{"compound": "AgCuGa₂Se₄", "space_group": "#82", "method": "r2SCAN", "theoretical density [g/cm³]": 5.58, "ΔE vs. competing phases [meV atom⁻¹]": 11, "cohesive energy of the solid [eV/atom]": 3.37}
{"compound": "YSi/InAs(001) interface", "method": "r2SCAN with HSE06 band edges", "remark": "this method failed a lab check: a barrier's change between two contacts on one III–V crystal; this method failed a lab check: a barrier's change between two nitrides or other such compounds on Si or Ge", "Schottky barrier to the conduction band [eV]": -0.603, "Schottky barrier to the valence band [eV]": 0.853}
{"compound": "Fd-3m YPt2(111) on Fm-3m Cu(111), fit 4", "method": "r2SCAN+rVV10", "work of separation W_sep [J/m2]": 3.08, "shortest nearest-neighbour distance across the interface [Å]": 2.46, "work function of YPt₂ minus that of Cu [eV]": 0.0467}
{"compound": "Pa-3 MgTe2(110) on Fd-3m Ge(110)", "method": "r2SCAN+rVV10 with HSE06 band edges", "valence band offset E_v(MgTe₂) − E_v(Ge) [eV]": -1.38, "conduction band offset E_c(MgTe₂) − E_c(Ge) [eV]": -0.311}
{"compound": "Zr₅Si₃(10-10) [P6₃/mcm] on Zr₅Te₄(110) [I4/m]", "method": "r2SCAN+rVV10", "work of separation W_sep [J/m2]": 2.24, "shortest nearest-neighbour distance across the interface [Å]": 2.79, "work function of Zr₅Si₃ minus that of Zr₅Te₄ [eV]": -0.127}
{"compound": "Rh(111) [Fm-3m] on MoS₂(0001) [R3m]", "method": "r2SCAN+rVV10", "remark": "this method failed a lab check: work of separation", "work of separation W_sep [J/m2]": 1.61}
{"compound": "monolayer SnO stacked on monolayer MoTe₂", "method": "r2SCAN+rVV10 with HSE06 band edges", "conduction band offset E_c(SnO) − E_c(MoTe₂) [eV]": 1.52}
{"compound": "Ca₄Al₆O₁₃(100) [I-43m] contacted by Ag(100) [Fm-3m], lattice match 2", "method": "r2SCAN+rVV10 with HSE06 band edges", "remark": "this method failed a lab check: a barrier's change between two metals on one substrate", "Schottky barrier to the conduction band [eV]": 1.54, "Schottky barrier to the valence band [eV]": 4.06}
{"compound": "K/AlGaAs₂(110) interface", "method": "r2SCAN", "interfacial energy per unit area (γ_int) [J/m2]": -0.0596}
{"compound": "amorphous SiO2/HfO2 with an oxide layer of 75% Be and 25% Ba", "method": "r2SCAN", "remark": "a learned potential made the glass", "Vth change [V]": -0.409, "added stack thickness Δt [Å]": 1.63, "energy per cation with respect to the bulk crystalline oxide [eV]": -0.132}
{"compound": "Sc₂S₃(001) [Fddd]/SrMg₂As₂(0001) [P-3m1] stack", "method": "r2SCAN+rVV10 with HSE06 band edges", "valence band offset E_v(Sc₂S₃) − E_v(SrMg₂As₂) [eV]": -1.38, "conduction band offset E_c(Sc₂S₃) − E_c(SrMg₂As₂) [eV]": -1.31}
{"compound": "NiAl(110)/Zr-terminated CaZrO₃(010)", "method": "r2SCAN+rVV10", "remark": "this method failed a lab check: a work of adhesion's change between two substrates", "work of separation W_sep [J/m2]": 1.28, "work of adhesion (capped at twice the metal surface energy) [J/m2]": 1.28, "contact angle (CA) [deg]": 111}
{"compound": "IrO₂(110) [P4₂/mnm] on BaTiO₃(100) [Amm2]", "method": "r2SCAN+rVV10", "remark": "this method failed a lab check: work of separation", "work of separation W_sep [J/m2]": 2.17}
{"compound": "scheelite-type calcium tungsten oxide", "experiment": "formation enthalpy -2.9084 eV/atom (scheelite, 298 K)", "method": "r2SCAN", "ΔH_f [eV/atom]": -2.88}
{"compound": "Ag(111) [Fm-3m] on Ca₂GeO₄(010) [Pnma], lattice match 2", "method": "r2SCAN+rVV10", "shortest nearest-neighbour distance across the interface [Å]": 2.37, "interface dipole barrier [eV]": 1.48}
{"compound": "TaC(100) [Fm-3m] on Cu(111) [Fm-3m], lattice match 3", "method": "r2SCAN+rVV10", "work of separation W_sep [J/m2]": 2.32, "shortest nearest-neighbour distance across the interface [Å]": 2.06, "work function of TaC minus that of Cu [eV]": -1.43}